| formula | symmetry | system | theory | remark | E_surf [J/m2] |
|---|---|---|---|---|---|
| WMo(113) slab | Cmmm | - | r²SCAN | - | 3.42 |
| Ca2PdO3(001) slab | Immm | - | r²SCAN | - | 0.98 |
| GeSiSe3 | P21/c | (010) surface | r2SCAN+D4 | perhaps lowered by a distortion | 0.22 |
| SrCa3Ti4O12 | Pm | (121) surface | r²SCAN | - | 1.22 |
| Sc8Ag4Ga3Sn | Pm-3m | (211) surface | r²SCAN | - | 1.37 |
| LiSnP(10-11) slab | P63mc | - | r2SCAN+rVV10 | may be polar | 0.69 |
| Ba12Ga3O4(211) slab | Im-3 | - | r2SCAN+rVV10 | perhaps lowered by a distortion | 0.57 |
| Nb2Ga2GeSi | Pm | (001) surface | r²SCAN | - | 1.43 |
| Na3SeS2(11-20) slab | P321 | - | r2SCAN+rVV10 | - | 0.38 |
| Hf2Ru5Ga2(0001) slab | P-3m1 | - | r²SCAN | - | 2.28 |
| Re25Cd4(310) slab | I-43m | - | r²SCAN | - | 2.91 |
| filled skutterudite NdOs4P12(310) slab | - | - | r²SCAN | - | 1.61 |
| LuNi3B2 | Cmmm | (100) surface, no spin | r²SCAN | - | 2.20 |
| La3Sb2N(011) slab | Pnma | - | r2SCAN+rVV10 | - | 0.90 |
| SnNbS2 | R-3m | (0001) surface | r2SCAN+rVV10 | - | 0.51 |
| RbAuSe(011) slab | Cmcm | - | r2SCAN+rVV10 | - | 0.36 |
| Cr3B4(150) slab | Immm | - | r²SCAN | - | 2.61 |
| SrCaHf2O6 | P42mc | (101) surface | r2SCAN+rVV10 | - | 1.67 |
| Pd2AuHg(100) slab | P4/mmm | - | r²SCAN | - | 1.15 |
| GeNb2Te4 | P2/m | (001) surface | r2SCAN+rVV10 | - | 0.17 |
| MgCr2O7(01-12) slab | R-3m | non-spin-polarized | r²SCAN | - | 0.21 |
| η-AuSn4(010) slab | Ccce | - | r²SCAN | - | 0.42 |
| Cs2Cu2ThS4(110) slab | Pnnm | - | r²SCAN | - | 0.18 |
| MgB2C2 | P2221 | (001) surface | PBEsol | may be polar | 1.55 |
| La2B8O15(100) slab | P2/c | - | r²SCAN | - | 1.07 |
| Ca3Sn2O7(010) slab | Cmc21 | - | r²SCAN | - | 1.27 |
| α-WB(110) slab | - | - | r²SCAN | - | 2.49 |
| In7GaS8(102) slab | Pm | - | r2SCAN+rVV10 | - | 0.72 |
| AgCuZnSiSe4(101) slab | I-4 | - | r²SCAN | may be polar | 0.42 |
| Zn4As2Se(103) slab | I-42d | - | r2SCAN+rVV10 | - | 0.58 |
| Hf3TaOs2N | Fd-3m | (311) surface | r²SCAN | - | 2.87 |
| Mg15BeSi16As32 | P-4 | (112) surface | r²SCAN | - | 0.93 |